First-principles data

When Al1 C32 Si31 in P-43m (nonmagnetic calculation) is calculated with r²SCAN, the enthalpy of formation is -0.3 eV atom⁻¹.
When Pt15 Ru1 Se16 in Fmmm is calculated with r²SCAN, the enthalpy of formation is -0.3 eV atom⁻¹.